Task: estimate the r2SCAN+D3(BJ) result for monoclinic Te2PtS6 [#12] (-0.75% axial strain in the [010] direction).
Answer: calculated lowest direct bandgap 0.800 eV

Q: What does HSE give for tetragonal In3AlAs2Sb2 [#115] (under uniaxial strain of +3.6% in the [100] direction, other dimensions fixed)?
A: The calculated lowest direct bandgap is 0.223 eV.

Q: What does DD-r2SCANH give for tetragonal ZnS [#136]?
A: The calculated lowest direct bandgap is 4.091 eV.
In experiments on ZnS (sphalerite, F-43m), the band gap is 3.6 eV (at Γ).

Q: What does GGA-PBEsol give for monoclinic B6As5Sb [#8] ((001) plane strained biaxially by +2%, remaining dimensions unchanged)?
A: The calculated lowest direct bandgap is 0.968 eV.

Q: What does r2SCAN+D3(BJ) give for trigonal SrPbTeO6 [#149]?
A: The calculated lowest direct bandgap is 2.458 eV.

Q: What does HSEsol give for monoclinic InTaO4?
A: The calculated lowest direct bandgap is 5.337 eV and the harmonic average of the effective mass of holes over crystal directions is 1.858 m0.

Task: estimate the M08-SO result for InGaPAs [Pmm2] (+0.8% biaxial strain in the (001) plane).
Answer: calculated lowest direct bandgap 2.648 eV

Task: estimate the GAM result for monoclinic FrAg2CuTe2 [#12] (remark: doubtful: it relaxed to a cell whose proportions differ from the given one's by over 8%).
Answer: calculated lowest direct bandgap 1.808 eV

Task: estimate the LC-ωPBE result for C2Cl4N3P [Cmcm] (at 0.5 GPa).
Answer: calculated lowest direct bandgap 10.93 eV

Q: What does evGW@r2SCAN give for rutile SnO2 [#136] (+0.75% shear deformation between [110] and [001])?
A: The calculated lowest direct bandgap is 3.616 eV.
Measurements on unstrained SnO2 (rutile, P42/mnm) find a band gap of 3.7 eV.

Task: estimate the HSE result for CdGa2SiAs4 [I-42m].
Answer: calculated lowest direct bandgap 1.181 eV

Q: What does PBEsol+D3(BJ) give for rhombohedral SbSnPS6 [#146]?
A: The calculated lowest direct bandgap is 0.599 eV.